Computed values

Compound, Case, Method, Result
the transition state for diffusion of N into the stepped Ru(10-15) surface, "the most weakly bound atom of an adsorbed layer of 4.9 N atoms/nm² (5 per cell), with the others left on the surface, between its most stable site on the surface and that up to 2.15 Å deep", rev-vdW-DF2, "N vibrational frequency (lower of two transverse modes, frozen lattice) 410 cm⁻¹; ν⊥(N) (higher of two modes perpendicular to the path, fixed host) 775 cm⁻¹"
atomic N on the Al-terminated γ-TiAl(110) surface, "indices of the four-atom cell, the most weakly bound atom of an adsorbed layer of 4.4 N atoms/nm² (3 per cell), with the others left on the surface, most stable site", rev-vdW-DF2, frozen-host frequency of the lowest-lying of the three vibrational modes of the nitrogen atom 435 cm⁻¹; wavenumber ν̃ of the second highest of three localised nitrogen vibrations in a static lattice 558 cm⁻¹; frequency ν of the stiffest of the three localized N modes with the host held fixed 630 cm⁻¹